Simulation summary

Within PBEsol, interstitial Fe in rocksalt magnesia (q = +2, 4 unpaired spins) is found to have a separation between the iron atom and each of its 2 nearest oxygen atoms of 1.78 Å, a Fe–O bond-stretching force constant (2 nearest O neighbours) of 19.8 eV/Å², a 3rd to 4th shortest Fe–O interatomic distance of 2.04 Å, a radial force constant per pair for the 3rd to 4th shortest Fe–O distances of 5.7 eV/Å², a separation between the iron atom and each of its 2 nearest magnesium atoms of 2.19 Å and a Fe–Mg bond-stretching force constant (2 nearest Mg neighbours) of 11.8 eV/Å².
Within PBEsol, Fe incorporated on the Al sublattice in alpha-aluminum oxide in No. 167 (neutral charge state, spin magnetic moment 5 μB) is found to have a separation between the iron atom and each of its 3 nearest oxygen atoms of 1.91 Å, a Fe–O bond-stretching force constant (3 nearest O neighbours) of 8.7 eV/Å², a Fe–O distance (4th to 6th nearest O atoms) of 2.10 Å and a bond-stretching force constant k between Fe and its 4th through 6th closest O atoms of 2.1 eV/Å².
Within r2SCAN, Fe incorporated on the Ga sublattice in β-gallium(III) oxide (charge-neutral, spin S = 5/2, on the Ga(oct) sublattice) is found to have a separation between the iron atom and each of its 2 nearest oxygen atoms of 1.95 Å, a Fe–O bond-stretching force constant (2 nearest O neighbours) of 6.5 eV/Å², a 3rd shortest Fe–O interatomic distance of 1.96 Å, a spring constant for stretching between iron and the 3rd closest oxygen atom of 5.9 eV/Å², a Fe–O distance (4th nearest O atom) of 2.06 Å and a bond-stretching force constant k between Fe and its 4th closest O atom of 2.9 eV/Å².
Within HSE06, Fe incorporated on the Zn sublattice in ZnInGaO4 (indium gallium zinc oxide) in No. 160 (ordered approximant, q = +1 defect with 5 unpaired e⁻) (remark: its small supercell probably lowers the symmetry) is found to have a separation between the iron atom and each of its 3 nearest oxygen atoms of 1.92 Å, a Fe–O bond-stretching force constant (3 nearest O neighbours) of 8.9 eV/Å², a Fe–O distance (4th nearest O atom) of 1.92 Å, a bond-stretching force constant k between Fe and its 4th closest O atom of 7.4 eV/Å², a Fe–O distance (5th nearest O atom) of 2.40 Å and a bond-stretching force constant k between Fe and its 5th closest O atom of -1.6 eV/Å².